DFT (r2SCAN) run on B1 NaCl finished: electron effective mass = 0.41 m_0
DFT (r2SCAN) run on In2GaN3 in I4/mmm, No. 139 finished: electron effective mass = 0.10 m_0